Calculated properties

r²SCAN+rVV10 gives a free-standing (010) slab of monoclinic (P21/c) Hf0.5Zr0.5O2 with 6 cation layers (Hf and Zr in alternate planes, 1×2 cell, bare) (remark: not checked against measurements) an average nearest-neighbour bond length in cation plane 1 counted inwards from the surface (mean of upper and lower faces) of 2.084 Å, an average nearest-neighbour bond length in cation plane 2 counted inwards from the surface (mean of upper and lower faces) of 2.136 Å and an average nearest-neighbour bond length in cation plane 3 counted inwards from the surface (mean of upper and lower faces) of 2.127 Å.

r²SCAN+rVV10 gives a free-standing (100) slab of monoclinic (P21/c) HfO2 with 6 cation layers (with 4 H2O taken up on each face per 27 Å² cell) (remark: not checked against measurements) an average nearest-neighbour bond length in cation plane 1 counted inwards from the surface (mean of upper and lower faces) of 2.124 Å, an average nearest-neighbour bond length in cation plane 2 counted inwards from the surface (mean of upper and lower faces) of 2.127 Å and an average nearest-neighbour bond length in cation plane 3 counted inwards from the surface (mean of upper and lower faces) of 2.125 Å.

r²SCAN+rVV10 predicts that a free-standing (010) slab of antipolar orthorhombic (Pbca) ZrO2 with 4 cation layers (indexed on a 10.1 × 5.3 × 5.1 Å cell, bare) (remark: not checked against measurements) has an average nearest-neighbour bond length in cation plane 1 counted inwards from the surface (mean of upper and lower faces) of 2.064 Å and an average nearest-neighbour bond length in cation plane 2 counted inwards from the surface (mean of upper and lower faces) of 2.138 Å.